r²SCAN molecular dynamics predicts that one impact of a neutral 5 eV Cl atom on single free-standing layer of hexagonal BN (incident along the normal, on a line that passes 0.71 Å from B at the top and 0.73 Å from N at the top, slab at 0 K) (remark: not checked against measurements; one trajectory, not a mean) has an energy along the normal that the reflected Cl lacks to escape of 0.12 eV and a lateral kinetic energy of the reflected Cl (as it comes clear) of 0.1 eV.